Compound & Symmetry & Case & Theory & Result \\
\hline
intermetallic Ti$_5$W$_3$ & P4/mmm & - & r2SCAN+SOC & density of states within about 0.2 eV of the Fermi level 1.508 states/eV per atom \\
intermetallic Mg$_2$TiAl & P4/mmm & - & WC & density of states within about 0.2 eV of the Fermi level 0.594 states/eV per atom; mean Fermi velocity 3.708 10⁵ m/s \\
intermetallic RhPtCuAl & Pmmm & - & r2SCAN meta-GGA & density of states within about 0.2 eV of the Fermi level 0.392 states/eV per atom; mean Fermi velocity 3.839 10⁵ m/s \\
intermetallic TaVNi$_6$ & Cmmm & +2% [100] uniaxial strain & HISS & density of states within about 0.2 eV of the Fermi level 0.293 states/eV per atom; energy relative to the unstrained cell 4.072 meV/atom; uniaxial stress, positive in tension 6.007 GPa \\
MnCo3Ga4 & P4/mmm & +3% uniaxial strain along [001] & HSE06 hybrid DFT & density of states within about 0.2 eV of the Fermi level 0.296 states/eV per atom; spin polarisation near the Fermi level -27.21 %; largest spin moment on one atom 4.267 μB; energy relative to the unstrained cell 0.083 meV/atom; uniaxial stress, positive in tension 0.434 GPa \\
niobium carbide (Nb$_3$C$_2$) & P4/mbm & same cell size and shape as Nb$_3$B$_2$ & SOGGA & density of states within about 0.2 eV of the Fermi level 0.475 states/eV per atom \\
intermetallic CaZnCu & P4/nmm & - & DFT (PBEsol) & density of states within about 0.2 eV of the Fermi level 0.487 states/eV per atom; Drude plasma energy (mean over directions) 5.572 eV; Drude plasma energy (in the basal plane) 6.318 eV; Drude plasma energy (along c) 3.646 eV; resistivity times mean free path, ρλ (mean over directions) 11.33 10⁻¹⁶ Ω m²; resistivity times mean free path, ρλ (in the basal plane) 9.096 10⁻¹⁶ Ω m² \\
RuCuSn & P4/nmm & - & DFT-LDA & density of states within about 0.2 eV of the Fermi level 0.842 states/eV per atom \\
niobium tungsten molybdenum silicide (NbWMoSi$_6$) & Fmm2 & - & DFT-LDA & density of states within about 0.2 eV of the Fermi level 0.289 states/eV per atom \\
intermetallic Hf$_7$Ir & I4/mmm & - & DFT (PBEsol) & density of states within about 0.2 eV of the Fermi level 1.230 states/eV per atom; shear modulus (Hill average) 46.57 GPa; Young's modulus (Hill average) 124.6 GPa; elastic constant C11 196.8 GPa; elastic constant C12 82.52 GPa; elastic constant C13 107.8 GPa \\
TiNb2Ru2N5 & P3m1 & - & DFT-LDA & density of states within about 0.2 eV of the Fermi level 0.661 states/eV per atom \\
intermetallic MnPtCu$_2$ & I4/mmm & - & MGGAC & density of states within about 0.2 eV of the Fermi level 0.331 states/eV per atom; mean Fermi velocity 7.359 10⁵ m/s; spin polarisation near the Fermi level -24.81 %; largest spin moment on one atom 4.080 μB \\